Computed values

## Cu (Fm-3m, cubic), Ag_Cu-C_i pair, supercell, N_sites = 108
RPBE on rescaled r2SCAN geometries results
remark: not checked against measurements
E_bind for the most energetically favourable geometry found (positive if bound): 0.070 eV

## one Ti atom on free-standing graphene with a single C vacancy, at 2% biaxial tension
HSE06+rVV10 on r2SCAN+rVV10 geometries results
remark: the same calculation in r2SCAN+rVV10 missed its lab check
E_bind at the most favourable binding site, free-atom reference, positive when bound: 8.34 eV
energy at the top of the pass-through barrier, relative to the atom far from the sheet: -4.85 eV
energy relative to an adatom on the pristine sheet at its deepest site: -6.75 eV
ΔETS for passing through the sheet (ref. adatom on pristine sheet): -3.27 eV

## one Mn atom on free-standing graphene with a single C vacancy, at 6% biaxial tension
rev-vdW-DF2 on r2SCAN+rVV10 geometries results
remark: the same calculation in r2SCAN+rVV10 missed its lab check
E_bind at the most favourable binding site, free-atom reference, positive when bound: 7.40 eV
energy at the top of the pass-through barrier, relative to the atom far from the sheet: -6.54 eV
energy relative to an adatom on the pristine sheet at its deepest site: -6.81 eV
ΔETS for passing through the sheet (ref. adatom on pristine sheet): -5.95 eV

## one Pd atom on suspended single-layer 1H-TaS2 containing one Ta vacancy
RPBE on rev-vdW-DF2 geometries results
remark: the same calculation in r2SCAN+rVV10 missed its lab check
E_bind at the most favourable binding site, free-atom reference, positive when bound: 5.59 eV
energy at the top of the pass-through barrier, relative to the atom far from the sheet: -3.33 eV
energy relative to an adatom on the pristine sheet at its deepest site: -3.29 eV
ΔETS for passing through the sheet (ref. adatom on pristine sheet): -1.03 eV

## one Mo atom on free-standing pristine graphene, at 2% biaxial tension
r2SCAN+rVV10 results
remark: this method missed its lab check
E_bind at the most favourable binding site, free-atom reference, positive when bound: 0.37 eV
energy at the top of the pass-through barrier, relative to the atom far from the sheet: 6.07 eV
formation energy at the most stable site, referenced to bulk Mo: 5.63 eV
formation energy of the pass-through transition state, referenced to bulk Mo: 12.06 eV

## Al (Fm-3m), Ti-P pair (Ti on Al's site and P on Al's site), 108-site supercell, 4.18 Å apart, on lattice sites 3.99 Å apart, sharing 4 host neighbours
RPBE on rescaled r2SCAN geometries results
remark: the same calculation in r2SCAN missed its lab check on indium's pairs in Cu and Ag; takes r2SCAN's k-mesh correction, which is too large for this functional
binding energy of the complex (positive if association is favoured): 0.102 eV

## single Mo atom on freestanding 1T-SnS2 monolayer with one S vacancy in the top S layer
rev-vdW-DF2 on r2SCAN+rVV10 geometries results
remark: the same calculation in r2SCAN+rVV10 missed its lab check; may not be converged
E_bind at the most favourable binding site, free-atom reference, positive when bound: 6.96 eV
energy relative to an adatom on the pristine sheet at its deepest site: -2.22 eV

## Cu adatom on free-standing 1L 1H-MoS2 with a MoS6 nanopore (one Mo and all six S bonded to it absent)
RPBE on r2SCAN+rVV10 geometries results
remark: the same calculation in r2SCAN+rVV10 missed its lab check; the empty opening is metastable
E_bind at the most favourable binding site, free-atom reference, positive when bound: 4.23 eV
energy relative to an adatom on the pristine sheet at its deepest site: -3.45 eV